DFT results

1. NaPoTl (space group Pnma): r2SCAN+rVV10 compression modulus 22 GPa
2. Ir2ScSi2 (space group P21/c): DFT (r2SCAN) compression modulus 201 GPa
3. LiNaTe (space group Pnma): r2SCAN+rVV10 mass density 3.62 g/cm^3, decomposition energy (negative if stable) -25 meV atom⁻¹, atomisation energy per atom 2.92 eV per atom
4. As3BiRb4 (space group C2221): r2SCAN+rVV10 mass density 4.40 g/cm^3, decomposition energy (negative if stable) 11 meV atom⁻¹, atomisation energy per atom 2.42 eV per atom